Calculated properties

Calculations on PdSc₂RuTe₂ [P4̄m2, no. 115] with optB86b-vdW yield an atomic volume of 20.9 A^3/atom.